[r2SCAN+rVV10] paraelectric BaAl2O4(10-10) with an orthorhombic BaI2(001) overlayer, lattice match 2: work of separation = 0.945 J/m², shortest distance across = 2.62 Å, interface dipole = -0.136 eV
[r2SCAN+rVV10] cubic SrS(100) with a cubic AuZn(110) overlayer (remark: this method failed a lab check: work of separation): work of separation = 0.691 J/m²
[r2SCAN+rVV10] tetragonal AlInAs2(100) [zincblende (110)] with a rhombohedral Ba3As2O8(0001) overlayer: work of separation = 0.302 J/m², shortest distance across = 2.18 Å, interface dipole = -1.50 eV
[r2SCAN+rVV10] cubic ZnS(110) with a hexagonal AlN(11-20) overlayer: work of separation = 1.04 J/m², shortest distance across = 1.96 Å, interface dipole = -0.594 eV
[r2SCAN+rVV10] orthorhombic SiSe2(010) with an orthorhombic Sc2Te3(001) overlayer: work of separation = 0.209 J/m², shortest distance across = 2.92 Å, interface dipole = 0.564 eV
[r2SCAN+rVV10] Pnnm FeSe2(010) on Fm-3m ZrO2(111): work of separation = 0.344 J/m², shortest distance across = 2.88 Å, interface dipole = -0.0754 eV
[r2SCAN+rVV10] Pm-3m SrTiO3(110) on P42/mnm SnO2(110): work of separation = 1.07 J/m², shortest distance across = 2.03 Å, interface dipole = -1.05 eV
[r2SCAN+rVV10] P63/mmc Mo2GaC(0001) on I4/mcm Mo2B(101): work of separation = 5.33 J/m², shortest distance across = 2.30 Å, contact potential = 0.558 eV